the Σ21 (541)[-111] symmetric tilt grain boundary in CsCl-type RhAl was studied in r²SCAN, where its minimum Al-Al internuclear distance equals 2.69 Å, its closest Al-Rh approach equals 2.39 Å and its minimum Rh-Rh internuclear distance equals 2.78 Å.